Calculated properties

GGA-PBEsol gives Tl_Sn in tin titanium oxide SnTi₃O₇ in P2₁/m (1 of 4 replaced) a net spin magnetisation per cell of 1 μB and a highest spin moment of any atom of 0.158 μB.
PBEsol+SOC predicts that USi in Pnma has a calculated energy gap of 0.00 eV.
GGA-PBEsol gives a (0001) thin film of TaNi₃ intermetallic (approx. thickness 13 Å, Fe instead of the outermost Ni) a calculated energy gap of 0.00 eV.
mBEEF predicts that Vac_W⁰ in VWMoRu intermetallic in F-43m (32-atom host supercell) has an electronic density of states near the Fermi level (within about 0.4 eV) of 0.769 states/eV per atom.
r²SCAN predicts that TiCoNiCu intermetallic in F-43m has a lattice constant a of 5.718 Å.
GGA-PBEsol gives the iron nickel platinum boride Fe₆NiPtB₈ in C2 a total magnetic moment per atom of 0.42 μ_B/atom.
r²SCAN predicts that the (110) surface of LiNbIrAl in F-43m (10.8 Å film) has an average nearest-neighbor distance ⟨dNN⟩ of 2.580 Å, a film thickness (nucleus to nucleus) of 11.07 Å and a minimum distance between any two atoms of 2.483 Å.
MS0 gives the titanium niobium carbide TiNb₂C in Pmn2₁ an electronic density of states near the Fermi level (within about 0.4 eV) of 0.603 states/eV per atom.
PET-OMat-S (machine-learned potential) predicts that Sb_Te (next to 4 Cd) in Cd₃PbSe₂Te₂ in Cm (1 of 8 replaced) has a substitution energy E_sub of 1.23 eV.
DFT-LDA gives the (100) surface plane of yttrium bismuth telluride Y₄BiTe₃ in I4/mmm (15.3 Å thick film) an electron work function of 3.57 eV.
r²SCAN+SOC gives Sb_Ti (15-fold site) in D88 Si₃Ti₅ (1 of 20 replaced) a substitution energy E_sub of 2.83 eV.
evGW@r²SCAN gives Al substituting for B in BaBF5 in Pmn21 (1 in 4) a calculated largest gap near EF of 12.15 eV and a calculated HOMO-LUMO gap of 12.15 eV.